{"compound": "SrBiO₃", "space_group": "P2₁/c, #14", "system": "(001) slab, outermost layer O, subsurface 2 Sr, from the bulk band edges", "method": "r²SCAN", "conduction band minimum below the vacuum level [eV]": 2.49}
{"compound": "Ba₂La₂CoTe₂O₁₂", "space_group": "R3̄, #148", "system": "(011̄5) slab, outermost layer O (out of TeO₃), subsurface LaO₂, Ba, O, TeO₂ (out of TeO₃), Co, TeO₃, O, Ba, LaO₂, LaO₂, Ba, O, TeO₃ and Co, from the bulk band edges", "method": "r2SCAN+U", "conduction band minimum below the vacuum level [eV]": 2.35}
{"compound": "β-calcium pentafluoroaluminate", "system": "(001) slab, outermost layer F, subsurface F and Al, from the bulk band edges", "method": "r²SCAN", "conduction band minimum below the vacuum level [eV]": 0.84}
{"compound": "CdZnS2", "space_group": "Pmc21", "system": "(110) surface, ending in CdZnS2 over CdZnS2, from the bulk band edges", "method": "HSE", "conduction band minimum below the vacuum level [eV]": 4.04}
{"compound": "Sb₂Se₃ (diantimony triselenide)", "space_group": "P2₁/c, #14", "system": "(021) slab, outermost layer 2 Se, subsurface Sb, from the bulk band edges", "method": "HSE", "conduction band minimum below the vacuum level [eV]": 4.61, "experiment": "Sb2Se3 (Pnma): electron affinity = 4.15 eV"}
{"compound": "GaZr₂(PO₄)₃", "space_group": "R3̄c, #167", "system": "(101̄4) slab, outermost layer ZrO₂, subsurface O, from the bulk band edges", "method": "HSE", "conduction band minimum below the vacuum level [eV]": 1.24}
{"compound": "NiSi₆₄", "space_group": "P4̄3m, #215", "system": "(100) slab, outermost layer 8 Si, subsurface 8 Si, 8 Si, 8 Si, 8 Si, 8 Si and 8 Si, from the bulk band edges", "method": "HSE", "conduction band minimum below the vacuum level [eV]": 4.38}
{"compound": "SrAu₂O₄", "space_group": "I4₁/a, #88", "system": "(121) slab, outermost layer O, subsurface O and Sr, from the bulk band edges", "method": "HSE", "conduction band minimum below the vacuum level [eV]": 3.32}
{"compound": "Mg₆HfS₈", "space_group": "Fm3̄m, #225", "system": "(100) slab, outermost layer Mg₄S₄, subsurface Mg₂HfS₄, from the bulk band edges", "method": "r²SCAN", "conduction band minimum below the vacuum level [eV]": 2.95}
{"compound": "CuRhSnS₄", "space_group": "Imma, #74", "system": "(011) slab, outermost layer half a layer of Sn, subsurface Cu, from the bulk band edges", "method": "HSE", "conduction band minimum below the vacuum level [eV]": 4.07}
{"compound": "RuP3", "space_group": "P-1", "system": "(100) surface, ending in P over 2 P, from the bulk band edges", "method": "r²SCAN", "conduction band minimum below the vacuum level [eV]": 4.06}
{"compound": "CuGaSiSe₄", "space_group": "I4̄, #82", "system": "(110) slab, outermost layer half a layer of SiSe₂, subsurface CuGaSe₂, from the bulk band edges", "method": "r²SCAN", "conduction band minimum below the vacuum level [eV]": 4.09}